First-principles data

At the r²SCAN level, Ge on Si's site next to interstitial H in 4H-SiC in P63mc (4H polytype, charge +1, on the Si site with 4 C at 1.89 to 1.90 Å) (remark: such values missed their lab check) shows a C 1s initial-state CLS (binding-energy scale, perfect-crystal reference) of one atom at a distance of 0.5 Å from the defect centre of 1.52 eV, an initial-state C 1s BE shift vs. the perfect crystal (avg. of 2 atoms, 2.8 Å from defect center) of 0.66 eV, a C 1s initial-state CLS (binding-energy scale, perfect-crystal reference) of one atom at a distance of 2.9 Å from the defect centre of 0.71 eV, a C 1s initial-state CLS (binding-energy scale, perfect-crystal reference) of one atom at a distance of 3.3 Å from the defect centre of 0.58 eV and an initial-state C 1s BE shift vs. the perfect crystal (avg. of 2 atoms, 3.4 Å from defect center) of 0.44 eV.